DFT results

| Compound | Space group | Case | Functional | Remark | Result |
|---|---|---|---|---|---|
| SrCd2As2 | P-3m1 | holes in the valence band | r²SCAN+SOC | The undoped crystal's own electrons and holes change the coefficient by 10 μV/K or more up to 10¹⁸ per cm³ at 900 K, and the second set's often at heavier doping and lower temperature too. Those values hang on the gap, and on giving electrons and holes the same relaxation time. r2SCAN usually makes a gap too narrow. HSE06 gives these bands a gap of 0.84 eV | S at carrier concentration 1e+18 cm⁻³ and T = 600 K 520 uV/K; S at carrier concentration 1e+19 cm⁻³ and T = 600 K 332 uV/K; S at carrier concentration 1e+20 cm⁻³ and T = 600 K 172 uV/K; S at carrier concentration 1e+21 cm⁻³ and T = 600 K 68 uV/K |
| CrN2 (chromium dinitride) | P-6m2 | electron transport | r²SCAN+SOC | The undoped crystal's own electrons and holes change the coefficient by 10 μV/K or more up to 10¹⁸ per cm³ at 600 K and up to 10²⁰ at 900 K, and the second set's often at heavier doping and lower temperature too. Those values, of which some even have their sign reversed, hang on the gap, and on giving electrons and holes the same relaxation time. r2SCAN usually makes a gap too narrow. HSE06 gives these bands a gap of 0.47 eV | S at carrier concentration 1e+18 cm⁻³ and T = 600 K -305 uV/K; S at carrier concentration 1e+19 cm⁻³ and T = 600 K -479 uV/K; S at carrier concentration 1e+20 cm⁻³ and T = 600 K -294 uV/K; S at carrier concentration 1e+21 cm⁻³ and T = 600 K -145 uV/K |
| K2Na4Be2O5 | P42/mnm | electrons | r²SCAN+SOC | - | S at carrier concentration 1e+18 cm⁻³ and T = 600 K -480 uV/K; S at carrier concentration 1e+19 cm⁻³ and T = 600 K -285 uV/K; S at carrier concentration 1e+20 cm⁻³ and T = 600 K -116 uV/K |
| pseudocubic Si3P4 | P-43m | holes in the valence band | r²SCAN+SOC | The undoped crystal's own electrons and holes change the coefficient by 10 μV/K or more up to 10¹⁸ per cm³ at 600 K and up to 10¹⁹ at 900 K, and the second set's often at heavier doping and lower temperature too. Those values hang on the gap, and on giving electrons and holes the same relaxation time. r2SCAN usually makes a gap too narrow. HSE06 gives these bands a gap of 1.02 eV | S at carrier concentration 1e+18 cm⁻³ and T = 600 K 582 uV/K; S at carrier concentration 1e+19 cm⁻³ and T = 600 K 527 uV/K; S at carrier concentration 1e+20 cm⁻³ and T = 600 K 334 uV/K; S at carrier concentration 1e+21 cm⁻³ and T = 600 K 155 uV/K |
| BaAgGaF6 | P312 | electron transport | HSE06+SOC | - | S at carrier concentration 1e+18 cm⁻³ and T = 600 K -511 uV/K; S at carrier concentration 1e+19 cm⁻³ and T = 600 K -315 uV/K; S at carrier concentration 1e+20 cm⁻³ and T = 600 K -137 uV/K |
| Ag2ZnSiS4 | Pc | holes | r²SCAN+SOC | - | S at carrier concentration 1e+18 cm⁻³ and T = 600 K 695 uV/K; S at carrier concentration 1e+19 cm⁻³ and T = 600 K 498 uV/K; S at carrier concentration 1e+20 cm⁻³ and T = 600 K 310 uV/K; S at carrier concentration 1e+21 cm⁻³ and T = 600 K 162 uV/K |
| Nb2Co2InSb | I-42d | holes in the valence band | r²SCAN+SOC | The undoped crystal's own electrons and holes change the coefficient by 10 μV/K or more up to 10¹⁹ per cm³ at 900 K, and the second set's often at heavier doping and lower temperature too. Those values hang on the gap, and on giving electrons and holes the same relaxation time. HSE06 gives these bands a gap of 0.89 eV | S at carrier concentration 1e+18 cm⁻³ and T = 600 K 561 uV/K; S at carrier concentration 1e+19 cm⁻³ and T = 600 K 370 uV/K; S at carrier concentration 1e+20 cm⁻³ and T = 600 K 202 uV/K; S at carrier concentration 1e+21 cm⁻³ and T = 600 K 105 uV/K |
| Zn2(HPO3)2·5H2O | P-1 | electron transport | r²SCAN+SOC | - | S at carrier concentration 1e+18 cm⁻³ and T = 600 K -600 uV/K; S at carrier concentration 1e+19 cm⁻³ and T = 600 K -402 uV/K; S at carrier concentration 1e+20 cm⁻³ and T = 600 K -213 uV/K; S at carrier concentration 1e+21 cm⁻³ and T = 600 K -56 uV/K |
| Ca4O3F2 | C2/m | holes | r²SCAN+SOC | - | S at carrier concentration 1e+18 cm⁻³ and T = 600 K 762 uV/K; S at carrier concentration 1e+19 cm⁻³ and T = 600 K 564 uV/K; S at carrier concentration 1e+20 cm⁻³ and T = 600 K 367 uV/K; S at carrier concentration 1e+21 cm⁻³ and T = 600 K 179 uV/K |
| Cu2CdSiSe2S2 | C2 | electron transport | HSE06+SOC | - | S at carrier concentration 1e+18 cm⁻³ and T = 600 K -367 uV/K; S at carrier concentration 1e+19 cm⁻³ and T = 600 K -182 uV/K; S at carrier concentration 1e+20 cm⁻³ and T = 600 K -59 uV/K |
| La2O2Se | P-3m1 | holes | HSE06+SOC | - | S at carrier concentration 1e+18 cm⁻³ and T = 600 K 604 uV/K; S at carrier concentration 1e+19 cm⁻³ and T = 600 K 407 uV/K; S at carrier concentration 1e+20 cm⁻³ and T = 600 K 219 uV/K; S at carrier concentration 1e+21 cm⁻³ and T = 600 K 82 uV/K |
| ScB3O6 | C2 | electron transport | HSE06+SOC | - | S at carrier concentration 1e+18 cm⁻³ and T = 600 K -714 uV/K; S at carrier concentration 1e+19 cm⁻³ and T = 600 K -516 uV/K; S at carrier concentration 1e+20 cm⁻³ and T = 600 K -318 uV/K; S at carrier concentration 1e+21 cm⁻³ and T = 600 K -127 uV/K |